Computed values

compound	symmetry	method	remark	highest Γ-point phonon frequency [cm-1]
Y3CTe	Cmcm	PET-MAD-S 1.6 (machine-learned potential)	without LO-TO splitting	427
Pd2CuAl3	P-3m1	PET-OMat-S (machine-learned potential)	without LO-TO splitting	275
Mg8Pd2Sn3	Cmmm	PET-OMat-S (machine-learned potential)	without LO-TO splitting	305
Rb2LiCoCl6	P-3m1	PET-OMat-S (machine-learned potential)	without LO-TO splitting	343
Sr3SSe2	P-3m1	PET-OMat-S+D3(BJ) (machine-learned potential)	without LO-TO splitting	233
YZr5In6	Immm	DFT-PBEsol	without LO-TO splitting	196
Rh4Cu	R-3m	DFT-PBEsol	without LO-TO splitting	262
Mn2Fe5	P-1	MEAM (force field)	without LO-TO splitting	278
Co3Cu2	R-3m	MACE-MPA-0 (machine-learned potential)	without LO-TO splitting	247
MgCdHgS3	Imm2	DFT-PBEsol	without LO-TO splitting	345
Ta10Nb3	P-1	PET-OMat-S (machine-learned potential)	without LO-TO splitting	177
Sn3Ge5C2	Imm2	rev-vdW-DF2	without LO-TO splitting	454